| Formula | Space group | System | Method | Remark | Energy relative to the ferromagnetic start [meV per Mn atom] |
|---|---|---|---|---|---|
| MnPd$_2$Al$_4$ | R-3m, rhombohedral | antiferromagnetic order between adjacent (0001) planes | HISS | doubtful: it includes the strain energy of another functional's geometry | -25.30 |
| ScMn2B6 | Immm | no spin | WC | doubtful: it includes the strain energy of another functional's geometry | -16.95 |
| thortveitite-type Mn$_2$As$_2$O$_7$ | - | antiferromagnetic order between adjacent (100) planes | optPBE-vdW | doubtful: it includes the strain energy of another functional's geometry | -24.25 |
| Mn2Pd12BiSb | I4/mmm | spins alternating (101) planes | revTPSS | doubtful: it includes the strain energy of another functional's geometry | 35.92 |
| Hf$_3$Zr$_2$MnGaSb$_2$ | Amm2, orthorhombic | spin-unpolarized | MS1 | doubtful: it includes the strain energy of another functional's geometry | 1444 |
| Mn$_2$Hf$_2$CSi$_2$ | I4/mmm, tetragonal | spin-unpolarized | r2SCAN+SOC | doubtful: it includes the strain energy of another functional's geometry | 193.9 |
| LaMnAl$_6$ | P4/mmm, tetragonal | spin-unpolarized | MS-B86bl | doubtful: it includes the strain energy of another functional's geometry | 740.8 |
| La2MnPt3As4 | P-4m2 | spins alternating (100) planes | DFT-HSE06 | doubtful: it includes the strain energy of another functional's geometry | 41.63 |